Simulation summary

Q: What does ωB97M-V//r2SCAN+rVV10 give for the XeF2 adsorption complex on OH-covered amorphous HfO2, with 6.7 OH groups/nm² (coverage 0.84 per nm², reacted: split into Xe (unbound) and 2 × F (on Hf), 2 Xe-F bonds opened) (remark: not checked against measurements; one small patch, and a learned potential made the glass; other products may be lower)?
A: The reactive adsorption energy from the gas (negative if exothermic) is -3.33 eV.

Task: estimate the r2SCAN+rVV10 result for RuO4 adsorbed on the clean, buckled-dimer Si(100)-p(2×2) surface (coverage 0.85 per nm², reacted: 4 of its O on 1 Si, inserted into a surface bond, and in the surface 1 Si-Si bond opened) (remark: this method missed its lab check).
Answer: reactive adsorption energy from the gas (negative if exothermic) -8.33 eV

Q: What does rev-vdW-DF2//r2SCAN+rVV10 give for tBuCOOH adsorbed on amorphous SiO2 with 2.1 OSiMe3 and 2.1 OH per nm² (coverage 0.69 per nm², reacted: C6H13O2 (with CH3 from the surface, on Si)) (remark: not checked against measurements; one small patch, and a learned potential made the glass; the surface is metastable, as it has a lower form; other products may be lower)?
A: The reactive adsorption energy from the gas (negative if exothermic) is -1.08 eV.

Q: What does r2SCAN+rVV10 give for RuO4 adsorbed on Si0.5Ge0.5(100)-(2×1), with one H on each dimer atom (coverage 0.82 per nm², reacted: split into RuO3 (on Ge and Si) and O (on Si), 1 Ru-O bond opened) (remark: not checked against measurements; one random arrangement of the alloy; other products may be lower)?
A: The reactive adsorption energy from the gas (negative if exothermic) is -4.66 eV.

Task: estimate the r2SCAN+rVV10 result for hexafluoroacetylacetone (enol) adsorbed on bare TiN(100) (coverage 0.86 per nm², reacted: split into C5H2O2F5 (on Ti) and F (on Ti), 1 C-F bond opened) (remark: this method missed its lab check; other products may be lower).
Answer: reactive adsorption energy from the gas (negative if exothermic) -4.20 eV

Task: estimate the r2SCAN+rVV10 result for SiCl4 adsorbed on a clean amorphous Al2O3 surface (coverage 0.90 per nm², reacted: split into SiCl2 (on O) and 2 × Cl (on Al), 2 Si-Cl bonds opened) (remark: not checked against measurements; one small patch, and a learned potential made the glass; other products may be lower).
Answer: reactive adsorption energy from the gas (negative if exothermic) -3.03 eV